First-principles data

MnNiF$_4$ (space group Cmmm, No. 65) (-2.4% [100] uniaxial strain) was studied in PBEsol, where its average volume per atom equals 11.7 Å3/atom. Within r²SCAN, Mg$_3$Si$_2$GeP$_6$ (space group P31m, No. 157) is found to have an average volume per atom of 21.6 Å3/atom.